When KLuIn2Br6 (space group R3) is calculated with LDA (remark: doubtful: it includes the strain energy of another functional's geometry), the formation enthalpy is -1.53 eV per atom. When CuC4N3 (space group Ima2) is calculated with r2SCAN+D4 (remark: doubtful: it includes the strain energy of another functional's geometry), the formation enthalpy is 0.37 eV per atom. When Ga4NAs2P (space group R3m) is calculated with r2SCAN+SOC, the formation enthalpy is -0.28 eV per atom. When Rb2TaCl3F (space group Immm) is calculated with r2SCAN, the formation enthalpy is -1.69 eV per atom.